Computed values

tetragonal AlLiSi in P4/nmm, tetragonal was studied in PBE, where its net magnetization equals 0.0 μB per atom.

Within r2SCAN, cubic Hf₄C₃N in Pm3̄m, cubic is found to have a net magnetization of 0.0 μB per atom.

orthorhombic Ni₂CaSi in Cmcm, orthorhombic was studied in r2SCAN, where its net magnetization equals 0.0 μB per atom.

Within r2SCAN, triclinic CdZnC₂O₆ in P1̄, triclinic is found to have a net magnetization of 0.0 μB per atom.

trigonal Mo₂ZnLi₂N₄ in P31m, trigonal was studied in r2SCAN, where its net magnetization equals 0.0 μB per atom.

Within r2SCAN, orthorhombic Pd₅BaP₃ in Cmcm, orthorhombic is found to have a net magnetization of 0.0 μB per atom.

anti-La2O3-type magnesium nitride was studied in HSE06, where its net magnetization equals 0.0 μB per atom.

rhombohedral Zr₄Ca₃BaO₁₂ in R3, rhombohedral was studied in r2SCAN, where its net magnetization equals 0.0 μB per atom.

BeSbBr4 in P-42c was studied in r2SCAN+rVV10, where its net magnetization equals 0.0 μB per atom.

Within vdW-DF-cx, rhombohedral PdTe (palladium monotelluride) in R3̄m, rhombohedral is found to have a net magnetization of 0.0 μB per atom.

tetragonal ZnCuCsS₂ in I4̄m2, tetragonal was studied in r2SCAN+rVV10, where its net magnetization equals 0.0 μB per atom.

Within r2SCAN+rVV10, monoclinic HgK₂Te₂ in C2/m, monoclinic is found to have a net magnetization of 0.0 μB per atom.

orthorhombic Se₂Br₂ (diselenium dibromide) in Pbcn, orthorhombic was studied in r2SCAN+rVV10, where its net magnetization equals 0.0 μB per atom.

tetragonal NiMnCaGe₂ in P4/nmm, tetragonal was studied in r2SCAN, where its net magnetization equals 0.0 μB per atom.

Within r2SCAN+rVV10, trigonal Cd₄MoS₂ in P3m1, trigonal is found to have a net magnetization of 0.0 μB per atom.

AsPTe2I2 in P3m1 was studied in optB86b-vdW, where its net magnetization equals 0.0 μB per atom.

orthorhombic ZnCaBaP₂ in Cmc2₁, orthorhombic was studied in r2SCAN, where its net magnetization equals 0.0 μB per atom.

Within r2SCAN+rVV10, monoclinic Rb₃BN₂ in C2/c, monoclinic is found to have a net magnetization of 0.0 μB per atom.

AuScTe in R-3m was studied in r2SCAN, where its net magnetization equals 0.0 μB per atom.

Within r2SCAN, orthorhombic In₄SrP in Cmcm, orthorhombic is found to have a net magnetization of 0.0 μB per atom.

cubic SnPdMgLi in F4̄3m, cubic was studied in PBEsol, where its net magnetization equals 0.0 μB per atom.

rhombohedral CaGeH in R3̄m, rhombohedral was studied in r2SCAN, where its net magnetization equals 0.0 μB per atom.

rhombohedral CrLuSeS in R3m, rhombohedral was studied in r2SCAN, where its net magnetization equals 1.2 μB per atom.

rhombohedral LiGeBr₃ in R3̄, rhombohedral was studied in PBE, where its net magnetization equals 0.0 μB per atom.